Calculated properties

SevenNet-l3i5 (machine-learned potential) run on MnFeCo3Ni3 (P4mm) finished: G_VRH = 80.14 GPa, VRH Young's modulus = 199.6 GPa, elastic stiffness c11 = 182.9 GPa, elastic stiffness c12 = 110.8 GPa, elastic stiffness c13 = 102.5 GPa, elastic stiffness c33 = 179.6 GPa
PET-OMat-S (machine-learned potential) run on GaN, P = 10 GPa finished: G_VRH = 117.0 GPa, VRH Young's modulus = 296.2 GPa, H − H(P63/mmc) = -223.5 meV per atom [lab value: GaN (P63mc) at ambient pressure: shear modulus 118 GPa, Young's modulus 290 GPa]